{"compound": "monoclinic V₄MgO₁₀", "space_group": "Pm", "method": "r2SCAN+U", "elastic stiffness constant C46 [GPa]": -6.4}